{"compound": "wurtzite GaN", "space_group": "P63mc", "system": "Y on Ga's site, neutral", "method": "DFT-PBEsol", "remark": "from a small supercell, whose images affect the defect strongly", "Y-N bond length (3 nearest N atoms) [Å]": 2.16, "radial force constant kr between Y and each of its 3 nearest N neighbours [eV/Å²]": 11.2, "interatomic distance r(Y–N) to the 4th closest N atom [Å]": 2.19, "Y–N stretching force constant for the 4th nearest N atom [eV/Å²]": 9.6}
{"compound": "beta-silicon nitride", "system": "Y-on-Si substitution (Y_Si), q = -1", "method": "DFT-r2SCAN", "Y-N bond length (2 nearest N atoms) [Å]": 2.10, "radial force constant kr between Y and each of its 2 nearest N neighbours [eV/Å²]": 15.0, "d(Y–N) for the 3rd–4th nearest N atoms [Å]": 2.12, "Y–N bond-stretching force constant k (3rd–4th closest N atoms) [eV/Å²]": 13.6}